Crystal & Space group & Case & Theory & Remark & Energy of formation [eV/atom] \\
\hline
Ge₂SSe & No. 14 & two-dimensional structure, 1L & rev-vdW-DF2 & - & -0.20 \\
Ir₈Mg₅CdSi₂ & No. 38 & - & r2SCAN-L & doubtful: it includes the strain energy of another functional's geometry & -0.42 \\
TiMnSb & No. 129 & - & r²SCAN & doubtful: it includes the strain energy of another functional's geometry & -0.23 \\
BaSr₅Ti₄O₁₄ & No. 65 & - & PBEsol & - & -3.17 \\
Ti6Co7Al16 & Fm-3m & - & AM05 & doubtful: it includes the strain energy of another functional's geometry & -0.50 \\
VMoNi₈ & No. 83 & - & HSE06 & - & 0.04 \\
Zn3V2O8 & Cmce & - & LAK & doubtful: it includes the strain energy of another functional's geometry & -2.26 \\
TiPd₇Cu₄ & No. 164 & - & HSE06 & doubtful: it includes the strain energy of another functional's geometry & -0.33 \\
Mn₄AlC₂As & No. 187 & - & PBEsol & doubtful & -0.17 \\
MgAl₂SeS₃ & No. 8 & - & PBEsol & - & -1.11 \\
MgPbS₂ & No. 12 & - & WC & doubtful: it includes the strain energy of another functional's geometry & -1.04 \\
MgTi₄InN₂ & No. 187 & - & LDA & doubtful: it includes the strain energy of another functional's geometry & -1.37 \\
Hf₂CrB₆ & No. 191 & - & HSE06 & doubtful: it includes the strain energy of another functional's geometry & -0.74 \\
Rh₄Co₄Hg₄AlGa₃ & No. 215 & - & PBEsol & - & -0.06 \\
Y₄In₂O₉ & No. 8 & - & r²SCAN & - & -3.16 \\
LaRhAsO & P4/nmm & - & mBEEF & doubtful: it includes the strain energy of another functional's geometry & -2.23 \\
Cu₅Ge & No. 12 & - & SG4 & doubtful: it includes the strain energy of another functional's geometry & -0.05 \\
NbMoSe₄ & No. 12 & two-dimensional structure, 1L & mBEEF & doubtful: it includes the strain energy of another functional's geometry & -0.70 \\
Rb₅TlCl₂Br₄ & No. 8 & - & MS1 & doubtful: it includes the strain energy of another functional's geometry & -1.81 \\
Co₃Ni₂Cu₃ & No. 160 & - & r²SCAN & - & 0.06 \\
InAl2P2As & I-4m2 & - & r2SCAN+D4 & - & -0.56 \\
BaSr₂PbO₅ & No. 111 & - & r²SCAN & - & -2.26 \\
RhMnSe₄ & No. 10 & - & rev-vdW-DF2 & - & -0.42 \\
Bi2SiO5 & Cmc21 & - & PBEsol & - & -1.94 \\